Computed values

Mn$_{2}$Pd$_{3}$Al [P4mm], spins ferromagnetic
functional: WC
magnetic moment per atom: 1.31 μB per atom

orthorhombic CrSiO3 [Pmma], 120° spin spiral
functional: optB86b-vdW+U
magnetic moment per atom: 0.00 μB per atom

AgCo$_{7}$ [P$\bar{6}$m2]
functional: DFT-PBEsol
magnetic moment per atom: 1.43 μB per atom

Fe5Co2Ni [Cmm2], -1% uniaxial strain along [100]
functional: DFT (r2SCAN)
magnetic moment per atom: 2.21 μB per atom

NbFe$_{2}$ [Fd$\bar{3}$m], spins alternating (001) planes
functional: LAK
magnetic moment per atom: 0.00 μB per atom

Ir$_{12}$FeCo$_{2}$ [I4/m]
functional: DFT-PBEsol
magnetic moment per atom: 0.34 μB per atom

C$_{7}$H$_{7}$Cl$_{2}$CuN$_{7}$ [P$\bar{1}$], at 3 GPa
functional: r2SCAN+D3(BJ)
magnetic moment per atom: 0.04 μB per atom

layered lithium chromium oxide, +0.8% uniaxial strain along [0001]
functional: HSE03
remark: not the ground state
magnetic moment per atom: 0.75 μB per atom

Ag$_{3}$Ir$_{2}$Co$_{5}$ [P3m1]
functional: DFT-PBEsol
magnetic moment per atom: 0.83 μB per atom

Co$_{3}$Ru$_{2}$ [P4/mmm]
functional: BEEF-vdW
magnetic moment per atom: 0.81 μB per atom

Sm$_{3}$S$_{4}$ [I$\bar{4}$3d], on the lattice of La3S4
functional: DFT (r2SCAN)
magnetic moment per atom: 2.29 μB per atom

Nb3MnO6 [P6322]
functional: DFT-PBEsol
magnetic moment per atom: 0.41 μB per atom